First-principles data

* orthorhombic SiS2: r2SCAN+rVV10 mass density 2.10 g/cc, formation energy ΔEcp relative to the most competing phases 7 meV atom⁻¹, atomization energy per atom 4.40 eV/atom [experiment: density 2.04 g/cm³ (orthorhombic), cohesive energy 4.21 eV per atom (heats of formation)]
* monoclinic Cs2AsTe3 (P21/c, #14): r2SCAN+rVV10 mass density 4.76 g/cc, formation energy ΔEcp relative to the most competing phases 6 meV atom⁻¹, atomization energy per atom 2.79 eV/atom
* M-fergusonite SmNbO4: r2SCAN mass density 6.57 g/cc, formation energy ΔEcp relative to the most competing phases -125 meV atom⁻¹
* tetragonal HfMoAl6 (P4/mmm, #123): r2SCAN mass density 5.73 g/cc, formation energy ΔEcp relative to the most competing phases 18 meV atom⁻¹, atomization energy per atom 4.57 eV/atom, DOS at EF 0.30 per eV per atom
* monoclinic U2Al (C2/m, #12): r2SCAN mass density 13.51 g/cc, formation energy ΔEcp relative to the most competing phases 56 meV atom⁻¹, atomization energy per atom 4.92 eV/atom, DOS at EF 1.57 per eV per atom
* Mn4SbAs3 (P-6m2): r2SCAN mass density 6.36 g/cc, formation energy ΔEcp relative to the most competing phases 27 meV atom⁻¹, atomization energy per atom 3.37 eV/atom, DOS at EF 0.42 per eV per atom
* cubic Ga4GeS4 (Pa-3, #205): r2SCAN mass density 4.17 g/cc, formation energy ΔEcp relative to the most competing phases 8 meV atom⁻¹, atomization energy per atom 3.69 eV/atom
* CaPd6In6 (Immm): r2SCAN mass density 9.13 g/cc, formation energy ΔEcp relative to the most competing phases 39 meV atom⁻¹, atomization energy per atom 3.75 eV/atom, DOS at EF 0.59 per eV per atom